Simulation summary

compound & symmetry & system & method & result \\
\hline
monoclinic MnP$_{2}$O$_{6}$ (manganese(II) metaphosphate) & C2/c, monoclinic & (11$\bar{1}$) surface, outermost layer O (out of P$_{2}$O$_{2}$), subsurface P (out of PO), O (out of MnO), O, O and 2 O and, on the other side, outermost layer O, subsurface Mn (out of MnO), O (out of PO), PO$_{2}$, O, O, P$_{2}$O (out of P$_{2}$O$_{2}$) and O & r2SCAN+U & mean surface energy 0.62 J/m²; filled surface states above valence top 0.22 eV; empty surface states below conduction bottom 0.36 eV; mean tensile surface stress averaged over directions 0.7 N/m \\
tetragonal dysprosium chromium silicide (DyCr$_{2}$Si$_{2}$) & I4/mmm, tetragonal & (101) surface, outermost layer Dy, subsurface Cr and, on the other side, outermost layer Cr, subsurface Si & r²SCAN & mean surface energy 2.01 J/m²; mean tensile surface stress averaged over directions -0.1 N/m \\